MoOF4 adsorbed on a full inhibitor layer of bis(dimethylamino)dimethylsilane (bound by SiMe2(NMe2)2 → SiC4H12N* + C2H6N*; 1.3 per nm²), less one molecule per cell, on clean W(110) (1.48 nm² periodic slab model) was studied in transition-state theory on optB88-vdW//r2SCAN+rVV10 (remark: not checked against measurements; with estimated vibrations), where its Arrhenius parameter Ea of molecular desorption at 400 °C equals 4.02 eV, its log10(k_des/s⁻¹) for molecular desorption at 250 °C equals -20.3, its log10(k_des/s⁻¹) for molecular desorption at 400 °C equals -11.6 and its log10(k_des/s⁻¹) for molecular desorption at 550 °C equals -6.1.
A carbon divacancy in beta-silicon carbide (3C polytype, charge +1, spin 1/2, about Cs symmetry, nucleus: Si with 4 C at 1.88 to 1.92 Å, 3.1 Å from the atom with the most spin, mean of 2 alike) was studied in PBEsol on HSE06 geometries, where its spin density integrated over the atom's Voronoi cell equals 0.005 electrons.
Within LAK + Landauer transport, the Σ19 (331)[1-10] symmetric tilt grain boundary in fcc Cu (remark: the same calculation in r2SCAN missed its lab check) is found to have a Sharvin-corrected specific resistance of 0.265 fΩ m², a mean reflection coefficient for electrons of 23.4 % and a Landauer–Büttiker conductance per unit area of 0.8839 ×10¹⁵ S/m².
Within r2SCAN+rVV10, the C_Se defect in freestanding single-layer 2H-WSe2 at −2% biaxial strain (remark: a lower bound, as the guest's own compounds aren't counted; not checked against measurements) is found to have a charge-neutral formation energy, W-rich limit, C from graphite of 2.22 eV and a charge-neutral formation energy, Se-rich limit, C from graphite of 3.01 eV.
Within harmonic transition-state theory on r2SCAN+rVV10//rev-vdW-DF2, the surface reaction Al(CH3)2Cl(ads) + RuCl4(ads) → Al(CH3)2Cl2(ads) + RuCl3(ads) on Al-terminated RuAl(100) (remark: the same calculation in rev-vdW-DF2 missed its lab check on barriers; a bond is so stretched that an adsorbate may be little more than its pieces; close to its periodic image, so may depend on the cell's size; further bonds break past the saddle) is found to have a log10 of the site-normalized backward rate constant in s⁻¹ at unit coverages, 300 °C of 6.1.
Within r2SCAN+rVV10, tetraisopropoxohafnium adsorbed on a-SiO2 slab with 4.1 surface OH per nm² (1.45 nm² periodic slab model) (remark: not checked against measurements; one patch of a glass that a learned potential made; the slab has a lower form) is found to have an energy of molecular adsorption, with negative values meaning bound of -1.68 eV.
Within DFT (r2SCAN), o-ZrO2 (Pca2₁, polar) with 6.25% of O sites vacant and uncompensated (stress-free Zr32O60 supercell, uniform polarization switching through the Pbcm phase, oxygen passing through the cation planes) (remark: not checked against measurements) is found to have a transition-state energy for polarization switching, relative to the initial polar state of 102.6 meV per formula unit, a ΔE between final and initial polarization states, E_final − E_initial, with dopants kept on their original sites of 3.0 meV per formula unit and a ½ΔP on switching, c-axis component of 64.3 μC/cm2.
Within CCSD(T)//ωB97X-D3(BJ), the gas-phase dissociative ionization e⁻ + Ge(O)Me2 → GeMe2⁺ + O + 2 e⁻ (remark: not checked against measurements) is found to have a thermochemical threshold Eth(0 K) of 12.82 eV.
An O atom (bonded to 3 In at 2.03 to 2.13 Å) in amorphous mixed oxide of indium, gallium and zinc in the atomic proportions 4:1:1 (defect-free quenched configuration #3) was studied in DFT (r2SCAN) (remark: such values missed their lab check; a learned potential made the glass), where its NQCC C_Q for ¹⁷O equals 5.82 MHz and its EFG asymmetry parameter η equals 0.73.
GaN(10-10), with one OH on each top Ga and one H on each top N was studied in r2SCAN on r2SCAN+rVV10 geometries, where its ε∞,⊥ (thin-slab center, field along the surface normal) equals 5.3.
Within DFT (LDA), monoclinic (P21/c) HfO2 with Mg on 6.25% of the cation sites and compensating vacancies on 3.12% of the O sites (clamped to the polar phase's (111) plane at +2% biaxial strain, in its own lowest orientation, one quasi-random Hf30Mg2O62 cell) (remark: not checked against measurements) is found to have a computed energy band gap (counting any defect levels) of 3.74 eV.
Within HSE06 + transition-state theory with a kT/h prefactor, a regular Si-O bond near the interface of SiO2 on the polar faces of GaN (1.3 Å into the amorphous SiO2 from interface 1, the Ga face, (0001), of GaN against SiO2, total charge 0, reaction: among the atoms of Si-O + H2, a step that breaks Ga-O and H-H and forms Ga-H and O-H) (remark: one path at one site in one model; a more direct path may be much lower; not checked against measurements) is found to have a log10 of the ZPE-corrected forward rate constant in s⁻¹ at 125 °C of -20.2, a log10 of the ZPE-corrected forward rate constant in s⁻¹ at 400 °C of -6.5, a log10(k_rev/s⁻¹) with zero-point energy correction at 125 °C of -16.7 and a log10(k_rev/s⁻¹) with zero-point energy correction at 400 °C of -4.4.